Computed values

LiScCoSn [F-43m, No. 216]
functional: DFT-r2SCAN
formation energy: -0.40 eV per atom

LaMgSiB3 [P4/mmm]
functional: DFT-r2SCAN
formation energy: -0.56 eV per atom

SrCaPb₄Sn₂ [P4/mmm, No. 123]
functional: DFT-r2SCAN
formation energy: -0.40 eV per atom

Li₂CaSnSe₄ [I-42m, No. 121]
functional: DFT-r2SCAN
formation energy: -1.25 eV per atom

CaIn2Pb2 [C2/m]
functional: DFT-r2SCAN
formation energy: -0.27 eV per atom

Be₄WO₇ [F-43m, No. 216]
functional: DFT-HSE06
formation energy: -2.58 eV per atom

NaLiNb2O6 [P-31c]
functional: DFT-r2SCAN
formation energy: -2.75 eV per atom

Cu₂SiSe₃ [Cc, No. 9]
functional: r2SCAN+rVV10
formation energy: -0.34 eV per atom

NaCuO₂ [C2/m, No. 12]
functional: DFT-r2SCAN
formation energy: -1.13 eV per atom

gamma-Sr₂GeSe₄
functional: r2SCAN+rVV10
formation energy: -1.51 eV per atom

ZnSiB₂O₆ [P2, No. 3]
functional: DFT-r2SCAN
formation energy: -2.42 eV per atom

BaIr2P2 [P3121]
functional: DFT-r2SCAN
formation energy: -0.74 eV per atom

BaAl₃Ge [I4mm, No. 107]
functional: DFT-r2SCAN
formation energy: -0.32 eV per atom

Cs₉Au₂ [R-3, No. 148]
functional: DFT-r2SCAN
formation energy: -0.08 eV per atom

Au₂SbP₂ [C2/m, No. 12]
functional: DFT-r2SCAN
formation energy: -0.14 eV per atom

KMo₃Se₃ [P6₃/m, No. 176]
functional: r2SCAN+rVV10
formation energy: -0.83 eV per atom